First-principles data

YLuScAlO6 (space group R3) by LAK (remark: doubtful: it includes the strain energy of another functional's geometry) → mixing enthalpy with respect to R3 YLuSc2O6 and R3 YLuAl2O6 -7.064 meV/atom